Relaxed structures from a DFT study of F on O's site next to Ti on Hf's site in HfO2 (Pca21); on the O site with 3 Hf at a mean 2.10 Å

They can include metastable forms, forms that only their symmetry keeps from distorting, and reference structures, such as a clean host or a free molecule. Many lattices were held, and may come from another functional. Learned potentials proposed many of the starting structures, and made any amorphous part.

A supercell with the defect (1 F, 47 Hf, 95 O and 1 Ti atoms, charge -1, net moment 2 μB), relaxed in HSE06:
144
Lattice="-5.2461 -10.0602 5.0588 -5.2461 5.0301 -10.1176 5.2461 -5.0301 -10.1176" pbc="T T T"
Hf -0.18 -1.182 -17.695
O -1.367 -4.811 -16.44
O -1.425 0.176 -16.443
O -0.683 -2.159 -15.879
Hf -2.466 -6.178 -15.174
Hf 0.177 -3.859 -15.171
Hf -2.46 -1.203 -15.172
O -1.216 -4.847 -13.917
O -3.842 -0.193 -13.918
O -1.211 0.198 -13.906
O -3.824 -5.312 -13.834
O -1.899 -7.222 -13.353
O 0.709 -2.86 -13.356
O -1.907 -2.175 -13.367
O -4.557 -7.918 -13.336
O -4.511 -2.855 -13.257
Hf -5.424 -6.177 -12.659
Hf -2.809 -8.883 -12.642
Hf -0.186 -6.198 -12.637
Hf -2.826 -3.862 -12.642
Hf 2.456 -3.845 -12.638
Hf -0.177 -1.168 -12.649
Hf -2.8 1.165 -12.645
O -4.036 -10.246 -11.38
O -1.41 -9.876 -11.39
O 1.216 -5.212 -11.385
O 3.837 -4.852 -11.385
O -1.408 -4.841 -11.383
O -4.031 -0.191 -11.382
O -1.416 0.19 -11.383
O -4.038 -5.222 -11.343
O -3.321 -7.894 -10.819
O -5.957 -7.204 -10.828
O -0.708 -7.189 -10.823
O -3.309 -2.875 -10.785
O 1.919 -2.847 -10.84
O -5.951 -2.161 -10.813
O -0.703 -2.156 -10.833
O -3.329 2.166 -10.833
Hf -2.445 -11.235 -10.108
Hf -5.076 -8.884 -10.112
Hf 0.173 -8.887 -10.124
Hf -2.456 -6.198 -10.109
Hf 2.809 -6.213 -10.11
Hf -5.069 -3.85 -10.099
Hf 0.185 -3.834 -10.135
Hf -2.451 -1.173 -10.11
Hf -5.077 1.166 -10.109
O -3.838 -10.255 -8.854
O -1.217 -9.86 -8.871
O 1.407 -5.214 -8.86
O 4.03 -4.856 -8.855
O -1.205 -4.823 -8.866
O -3.839 -0.19 -8.852
O -6.46 0.178 -8.858
O -1.217 0.192 -8.856
O -3.828 -5.215 -8.827
O -6.454 -4.846 -8.843
O -1.906 -12.238 -8.325
O -4.538 -7.885 -8.307
O 0.703 -7.856 -8.344
O -7.167 -7.2 -8.296
O -1.903 -7.186 -8.279
O 3.343 -7.213 -8.322
O -4.543 -2.86 -8.278
O 0.702 -2.864 -8.305
O -7.167 -2.168 -8.297
O -1.919 -2.164 -8.293
O -4.536 2.163 -8.302
Hf -0.147 -6.156 -7.66
Hf -2.785 -8.899 -7.588
Hf -5.422 -6.206 -7.579
Hf -8.051 -3.846 -7.565
Hf -2.802 -3.848 -7.568
Hf 2.453 -3.849 -7.577
Hf -5.429 -1.159 -7.581
Hf -0.171 -1.171 -7.586
Hf -2.796 1.169 -7.581
Hf -0.165 -11.197 -7.55
Hf 2.409 -8.879 -7.54
O 1.327 -10.359 -6.357
O -1.446 -9.923 -6.37
O -4.048 -10.224 -6.328
O -9.283 -5.227 -6.32
O -4.056 -5.206 -6.306
O 1.172 -5.208 -6.332
O -1.429 -4.904 -6.328
O -6.66 -4.847 -6.321
O -4.014 -0.197 -6.323
O -1.396 0.187 -6.326
O -0.7 -12.249 -5.774
O -3.294 -7.877 -5.775
O 1.931 -7.838 -5.838
O -5.946 -7.202 -5.774
F -0.71 -7.192 -5.804
O -3.323 -2.869 -5.755
O 1.918 -2.861 -5.771
O -5.955 -2.16 -5.781
O -0.713 -2.186 -5.786
O -3.321 2.166 -5.78
O -8.551 -2.903 -5.73
Hf -2.423 -11.205 -5.051
Hf -5.072 -8.889 -5.056
Hf -7.699 -6.206 -5.054
Hf -2.443 -1.166 -5.053
Hf 0.178 -13.915 -5.038
Ti 0.249 -8.983 -4.972
Hf -2.524 -6.168 -5.019
Hf 0.171 -3.858 -5.048
Hf -5.099 -3.832 -5.047
O -3.865 -10.258 -3.8
O -1.289 -9.897 -3.754
O -9.083 -5.237 -3.79
O -3.849 -5.206 -3.791
O -6.46 -4.853 -3.797
O -1.221 -4.85 -3.809
O -3.83 -0.183 -3.795
O -1.204 0.182 -3.799
O -1.91 -12.26 -3.252
O -4.525 -7.878 -3.263
O -1.915 -7.195 -3.268
O -1.911 -2.171 -3.251
O -7.16 -7.209 -3.249
O -4.538 -2.855 -3.244
O 0.705 -2.861 -3.249
Hf -2.779 -8.906 -2.545
Hf -5.429 -6.211 -2.521
Hf -0.172 -6.229 -2.516
Hf -2.794 -3.846 -2.519
Hf -0.17 -1.17 -2.523
O -4.023 -10.248 -1.266
O -4.033 -5.216 -1.278
O -1.413 -4.838 -1.266
O -1.402 -9.863 -1.244
O -3.323 -7.885 -0.715
O -5.948 -7.205 -0.728
O -3.328 -2.854 -0.737
O -0.704 -2.18 -0.726
Hf -2.439 -11.231 0.01
Hf -5.054 -8.875 0.014
Hf -2.455 -6.194 0.014
O -3.857 -5.194 1.244
O -3.832 -10.244 1.269
O -4.537 -7.882 1.824
